First-principles data

Compound & Space group & Case & Method & Remark & Result \\
\hline
ferroelectric orthorhombic HfO$_2$ & - & zirconium incorporated on the hafnium sublattice paired with scandium incorporated on the hafnium sublattice, charge 0, spin 1/2, about C1 symmetry, nucleus: O with 3 Hf at 2.02 to 2.21 Å, 2.59 Å from the atom with the most spin & r2SCAN on HSE06 geometries & the electron may be partly the host's own; in a test radical the isotropic part was over 25% off the all-electron value & isotropic part of the ¹⁷O hyperfine tensor -17.3 MHz; ¹⁷O dipolar hyperfine coupling T (A∥ = a$_{iso}$ + 2T) -16.9 MHz \\
amorphous In-Ga oxide (In:Ga = 1:1) & - & In atom (bonded to 4 O; 2.59 Å from the defect) at interstitial H (charge -1; as a hydroxyl; nearest metals Ga at 2.3 Å, In at 2.6 Å, In at 2.7 Å, Ga at 2.7 Å and Ga at 2.7 Å) & r2SCAN meta-GGA & such values missed their lab check, which had only other elements; a learned potential made the glass; metals trap two of the electrons, and in HSE06 such forms are almost never as stable as charge +1; includes a lasting rearrangement of the glass & ¹¹⁵In quadrupolar coupling constant C_Q -176 MHz; η$_Q$ 0.57 \\
the reaction cyclo[CCCH2CHCCHCH2CH]* → cyclo[CCCHCH2CHCCHCH]* + H* on Pt(111) & - & - & r2SCAN+rVV10//rev-vdW-DF2 & not checked against measurements & reaction energy for separately adsorbed reactants and products 0.00 eV \\
gaseous RuH2(PF3)4 & - & name: dihydridotetrakis(trifluorophosphine)ruthenium & binary-encounter-Bethe (BEB) theory on G0W0 levels//ωB97X-D3(BJ) & not checked against measurements & maximum total electron-impact ionization cross section 29.3 Å²; electron impact energy at maximum σ$_{ion}$ 104 eV \\
vacancy on the Ge site near the interface of SiO$_2$ and relaxed Si$_{0.25}$Ge$_{0.75}$ (001) & - & 3.3 Å into the Si0.25Ge0.75 from interface 2, at a site bonded to 3 Ge + 1 Si & HSE06 hybrid DFT & one site in one model; one charge is only metastable; a nearby site is lower; a lower state of another sort isn't counted; this method missed its lab check & -2/-3 CTL referenced to the VBM of amorphous SiO$_2$ 5.52 eV; E$_c$ − E(-2/-3), amorphous SiO$_2$ 1.96 eV \\
α-cristobalite SiO$_2$(101) slab with single (Q3) silanols at a coverage of 4.9 nm⁻² & - & Al atom (in C4H10AlO3; bonded to 2 C, and to 2 O of the surface) of the adsorbed product of the step O-AlEt2* + O3 → O-AlEt(CH2CH2-OOOH)* (earlier: AlEt3 monomer binds at O-H and loses Et as C2H6), coverage 0.61 per nm² & PBEsol ΔSCF on r2SCAN+rVV10 geometries & not checked against measurements; the product may have lower forms & Al 2p3/2 core-level shift relative to Al bonded to 3 C in gas-phase AlEt3 0.05 eV \\
W(110), with half a layer of O in threefold hollows (2×1) & - & reaction Si2Cl6 → SiCl3* + SiCl3* (dissociative adsorption; SiCl3 = trichlorosilyl), 1.13 nm² cell & RPBE//r2SCAN+rVV10 & not checked against measurements & ΔE$_{rxn}$ from the separated reactants to the product 1.22 eV; energy of the product at the best site found, relative to the separated reactants 0.38 eV \\
symmetric [1$\bar{2}$10]-tilt grain boundary on (10$\bar{1}$3) in hcp Ru & - & pulled along its normal at 0 K with the lateral lattice held, 44-site bicrystal 2.7 Å across at its narrowest with boundaries 13 Å apart, 450 eV cutoff, strain counted from the clean bicrystal's length & r2SCAN meta-GGA & - & interatomic distance of the Ru-Ru pair the load elongates most, at 0% strain 2.69 angstrom; centre-to-nearest-nucleus radius of the biggest void at 0% elongation 2.0 angstrom \\
VSi2 & P6222 & interstitial He, most stable site, He taken from He gas & r2SCAN+rVV10 on rescaled r2SCAN geometries & not checked against measurements & heat of solution without zero-point correction 5.22 eV; solution energy including r2SCAN zero-point energy 5.35 eV \\
adsorbate-free Ta (110) facet & - & surface Ta atom (bonded to 10 Ta, and to 6 C of the adsorbate; 0.2 Å above the adsorbate-free surface's top heavy atom) beside intact adsorbed aniline, coverage 0.81 per nm² & PBEsol ΔSCF on r2SCAN+rVV10 geometries & its lab check passed, but had no case like this & binding energy of the Ta 4f7/2 photoemission line (zero at the Fermi level, calibrated using one measured line) 22.65 eV; Ta 4f7/2 BE shift from the substrate signal 1.08 eV \\
monoclinic ZrO$_2$ & #14 & platinum incorporated on the zirconium sublattice, net spin 1 μB at charge -1 and 0 μB at charge -2, in a metastable form at charge -1 & r2SCAN meta-GGA & one charge is never the lowest (negative U); such energies were too low in their lab check & photon energy of vertical emission on electron capture at charge -1, if radiative 1.53 eV; vertical defect-to-conduction-band transition energy, initial charge -2 3.41 eV \\
RuSi & #221 & under a constant hydrostatic pressure of 8 GPa, in tension along [111], other stresses relaxed, stress and strain counted from the hydrostatic state & r2SCAN meta-GGA & past the first instability in r2SCAN & min. Ru-Si distance at max. stress (neighbors defined at zero strain) 2.44 angstrom; d$_{max}$(Ru–Si) at peak stress over pairs that are neighbors at zero strain 3.06 angstrom; shortest Ru–Ru bond length at peak stress among bonds present in the unstrained crystal 3.02 angstrom; longest Ru–Ru bond length at peak stress (bonds as defined in the unstrained crystal) 3.02 angstrom; shortest Si–Si bond length at peak stress among bonds present in the unstrained crystal 3.02 angstrom; longest Si–Si bond length at peak stress (bonds as defined in the unstrained crystal) 3.02 angstrom \\
a Si dangling bond (backed by two Si and one Ge) near the interface of SiO2 on Si0.5Ge0.5(001) strained to Si & - & 0.8 Å into the Si0.5Ge0.5 from interface 2, total charge 0, reaction: Si-H + H2O → Si-OH + H2 & RPBE & one path at one site in one model; not checked against measurements & E$_{TS}$ − E$_{IS}$ 1.11 eV; activation energy for the reverse reaction, E$_a$,r 1.31 eV; ΔE$_{rxn}$ -0.21 eV \\
CuAl$_2$ & #140 & free-standing (100) slab, 1.1 nm thick,, 11 atomic layers, both faces Al-terminated and cut 1.09 Å above the next Al layer, with 3.5 F atoms/nm² adsorbed in an ordered layer on the top face & RPBE on rescaled r2SCAN geometries & not checked against measurements; partly reconstructed from the ideal cut & fluorine adsorption energy ΔE$_{ads}$ per adatom (referenced to ½ F$_2$, negative if favorable, without zero-point correction) -4.41 eV \\
InP & - & selenium incorporated on the phosphorus sublattice paired with carbon incorporated on the phosphorus sublattice, charge 0, Cs symmetry, local vibrational mode: the highest of 3, mainly a stretch of In-C & r2SCAN meta-GGA & - & fraction of the mode's kinetic energy localized on the defect's C atom 0.95; fraction of the mode's kinetic energy on one In atom 2.20 Å from the defect C atom 0.03; angle between ⟨100⟩ and the displacement of the defect C atom 27 deg \\
a Ga dangling bond (backed by three As) near the interface of Al2O3 on In0.5Ga0.5As(110) & - & 0.8 Å into the In0.5Ga0.5As from interface 2, the lower (110) face of In0.5Ga0.5As against Al2O3, total charge 0, reaction: Ga• + H2 → Ga-H + H & HSE06 hybrid DFT & one path at one site in one model; may include a change elsewhere in the stack; not checked against measurements & reaction energy ΔE$_r$ with non-interacting reactants and non-interacting products 1.49 eV \\
Ti on Ni sites at the coincidence-matched interface of bilayer graphene with NiAl(110) & - & one solute atom per 1.04 nm², matched at 9:20 surface cells, rotated by 30°, graphene strained by 0.8% and -1.2% & RPBE+D4 & not checked against measurements; an idealized interface, with no sites tried inside the graphene; its dispersion energy is unsure; its electronic state is unsure; the solute relaxes over 1 Å off that site & lowest segregation energy, referenced to a substitutional site in bulk NiAl (negative values favour segregation) -1.51 eV \\
gaseous BMe3(PMe3) & - & name: trimethyl(trimethylphosphine)boron & ωB97M-V without VV10//ωB97X-D3(BJ) & not checked against measurements & electronic contribution to the mean static polarizability 17.7 Å³ \\
distorted form of the adsorbate-free c-TaN(100) surface & - & surface Ta atom (bonded to 5 N, and to Cl of the adsorbate; 0.6 Å below the adsorbate-free surface's top heavy atom; one of 2 alike) beside intact adsorbed BCl3, coverage 0.65 per nm² & r2SCAN ΔSCF on r2SCAN+rVV10 geometries & its lab check passed, but had no case like this; the thin slab distorts; the surface is metastable, as it has a lower form; the slab is probably too thin, so it may be 0.4 eV off; a bond of the surface opens & Ta 4f7/2 BE shift from the substrate signal -0.15 eV; Ta 4f7/2 CLS in the initial-state approximation, relative to the substrate peak -0.27 eV; final-state component of the Ta 4f7/2 CLS (referenced to the substrate line) 0.12 eV \\
bare Ir(111) & - & band of the antisymmetric C-H stretch of CH3 bonded to N (the 3rd highest in wavenumber of 3 such; 3 modes per cell) at the reacting site after the step Hf(NMe2)4 → Hf(NMe2)3* + NMe2*, 1.0 nm² cell & GGA-PBEsol & not checked against measurements; the product may have lower forms & out-of-plane IR intensity per cell 16 km/mol \\
MgAl$_2$O$_4$ spinel & #227 & tungsten incorporated on the aluminum sublattice, with the pure elements as reservoirs & rev-vdW-DF2 with HSE06 band edges & not checked against measurements & defect formation enthalpy with the Fermi energy at midgap 5.75 eV; most stable charge state with the Fermi level at midgap 1 e \\
N on O's site near the interface of Al2O3 on Al0.25Ga0.75N(0001) & - & 2.8 Å into the amorphous Al2O3 from interface 1, the Ga face, (0001), of Al0.25Ga0.75N against Al2O3, at a site bonded to 4 Al & HSE06 hybrid DFT & one site in one model; includes a wider rearrangement of the stack; its depth differs with its charge; this method missed its lab check; includes rebonding & mass-weighted distortion ΔQ (+1/-1) 13.8 amu^½ Å \\
interstitial O in amorphous In-Ga oxide (In:Ga = 1:2) & - & at a site where it rests at charge 0 as a peroxide ion, with O bonded to Ga at 1.93 Å, In at 2.58 Å, and O bonded to In at 2.09 Å, In at 2.22 Å, Fermi level at the conduction band minimum, against ½O2 & r2SCAN meta-GGA & a learned potential made the glass; not checked against measurements, and a related check on crystals missed; one site in one model & formation energy at charge -2 -1.24 eV \\
amorphous InGaZnO4 & - & H atom (neighbours Ga at 1.56 Å (which has 3 O); nearest O at 2.62 and 2.65 Å) at an O vacancy holding one H (charge -1; as H on metal; the missing O was bonded to 1 In, 2 Ga and 1 Zn; nearest metals Ga at 1.5 Å, Zn at 1.7 Å, In at 2.4 Å, Ga at 2.5 Å and Ga at 2.9 Å) & HSE06 on r2SCAN geometries & such values missed their lab check, which had only other elements; a learned potential made the glass; it may ionize in a larger cell; metals trap two of the electrons, and in HSE06 such forms are almost never as stable as charge +1 & C_Q(²H) 0.077 MHz; η$_Q$ 0.04 \\